1. CaMg₂La (Fm3̄m, cubic): vdW-DF-cx density of states within about 0.2 eV of the Fermi level 0.942 states/eV per atom, mean Fermi velocity 3.481 10⁵ m/s
2. Sc4TiC4 (I4/m): PBEsol density of states within about 0.2 eV of the Fermi level 0.648 states/eV per atom, shear modulus (Hill average) 77.88 GPa, Young's modulus (Hill average) 195.7 GPa, elastic constant C11 232.7 GPa, elastic constant C12 79.67 GPa, elastic constant C13 71.65 GPa
3. Heusler Co₂MnSb (Fm3̄m, cubic), pressure: 3 GPa: PBEsol density of states within about 0.2 eV of the Fermi level 0.805 states/eV per atom, mean Fermi velocity 2.573 10⁵ m/s, spin polarisation near the Fermi level -46.32 %, largest spin moment on one atom 3.382 μB
4. Hf2CuPd (Fm-3m): r2SCAN density of states within about 0.2 eV of the Fermi level 0.974 states/eV per atom, mean Fermi velocity 3.878 10⁵ m/s